An ordered monolayer of the sulfonic acid C8H18O3S (R-SO3H → RSO3* + H*, R = octyl, H* on a surface anion) on adsorbate-free Cu2O(111) (4.84 molecules/nm², 3 per cell) was studied in rev-vdW-DF2 (remark: this kind of calculation missed its lab check; such tilts were far too large; a non-stoichiometric surface may be more stable; not every molecule is bonded to the surface; protons moved, so the layer isn't quite the equation's product; includes a rearrangement of the surface), where its mean tilt of the tails from the surface normal equals 24.3 degrees.
An ordered monolayer of the phosphonic acid C12H27O3P (R-PO(OH)2 → RPO3H* + H*, R = dodecyl, H* on a surface anion) on pristine α-Al2O3(0001) (3.41 molecules/nm², 2 per cell) was studied in rev-vdW-DF2 (remark: this kind of calculation missed its lab check; such tilts were far too large; protons moved, so the layer isn't quite the equation's product; includes a rearrangement of the surface), where its mean tilt of the tails from the surface normal equals 53 degrees.
An ordered monolayer of the thiol C4H10S (R-SH → RS* + ½ H2, R = butyl) on bare (111)-oriented gold surface (3.92 molecules/nm², 2 per cell) was studied in rev-vdW-DF2 (remark: this kind of calculation missed its lab check; without the metal adatoms that real thiolates bind; such tilts were far too large; without the herringbone reconstruction), where its mean tilt of the tails from the surface normal equals 45 degrees.
An ordered monolayer of the thiol C8H18S (R-SH → RS* + H*, R = octyl, H* on a surface anion) on TiO2 (anatase, (101) surface, no adsorbates) (3.45 molecules/nm², 2 per cell) was studied in rev-vdW-DF2 (remark: this kind of calculation missed its lab check; such tilts were far too large; protons moved, so the layer isn't quite the equation's product), where its mean tilt of the tails from the surface normal equals 50.5 degrees.
An ordered monolayer of the alkyne C12H5F17 (R-C≡CH → RCC* + ½ H2, R = 1H,1H,2H,2H-perfluorodecyl) on bare Cu(111) (3.64 molecules per nm², 2 per cell) was studied in rev-vdW-DF2 (remark: this kind of calculation missed its lab check; such tilts were far too large), where its mean tilt of the tails from the surface normal equals 31.5 degrees.
An ordered monolayer of the phosphonic acid C8H19O3P (R-PO(OH)2 → RPO3H* + ½ H2, R = octyl) on bare (111)-oriented iridium surface (4.49 molecules/nm², 2 per cell) was studied in rev-vdW-DF2 (remark: this kind of calculation missed its lab check; such tilts were far too large), where its mean tilt of the tails from the surface normal equals 33 degrees.
An ordered monolayer of the sulfonic acid C8H18O3S (R-SO3H → RSO3* + ½ H2, R = octyl) on bare (0001)-oriented ruthenium surface (4.54 molecules/nm², 2 per cell) was studied in rev-vdW-DF2 (remark: this kind of calculation missed its lab check; such tilts were far too large), where its mean tilt of the tails from the surface normal equals 37 degrees.
An ordered monolayer of the silanetriol C12H28O3Si (O-H* + R-Si(OH)3 → O-Si(OH)2R* + H2O, R = dodecyl) on 4H-SiC(0001), with one OH on each top Si atom (4.88 molecules/nm², 2 per cell) was studied in rev-vdW-DF2 (remark: this kind of calculation missed its lab check; on the hexagonally stacked one of this polytype's two terraces; such tilts were far too large; the silanes aren't cross-linked), where its mean tilt of the tails from the surface normal equals 26.5 degrees.
Within rev-vdW-DF2, an ordered monolayer of the phosphonic acid C6H7O3P (R-PO(OH)2 → RPO3H* + ½ H2, R = phenyl) on bare (110)-oriented molybdenum surface (4.77 molecules/nm², 2 per cell) (remark: this kind of calculation missed its lab check; such tilts were far too large) is found to have a mean tilt of the tails from the surface normal of 4 degrees.
Within rev-vdW-DF2, an ordered monolayer of the carboxylic acid C7H6O2 (R-COOH → RCOO* + ½ H2, R = phenyl) on bare (110)-oriented tungsten surface (4.04 molecules/nm², 2 per cell) (remark: this kind of calculation missed its lab check; such tilts were far too large) is found to have a mean tilt of the tails from the surface normal of 11 degrees.
Within rev-vdW-DF2, an ordered monolayer of the alkene C14H28 (Si-H* + R-CH=CH2 → Si-CH2CH2R*, R = dodecyl) on Si(111) surface whose outermost atoms are each bonded to one terminal H (3.91 molecules/nm², 2 per cell) (remark: this kind of calculation missed its lab check; such tilts were far too large) is found to have a mean tilt of the tails from the surface normal of 50 degrees.
An ordered monolayer of the silanetriol C7H10O3Si (O-H* + R-Si(OH)3 → O-Si(OH)2R* + H2O, R = benzyl) on α-cristobalite SiO2(101) with 4.9 single silanols per nm² (4.9 molecules per nm², 2 per cell) was studied in rev-vdW-DF2 (remark: this kind of calculation missed its lab check; such tilts were far too large; the silanes aren't cross-linked), where its mean tilt of the tails from the surface normal equals 25 degrees.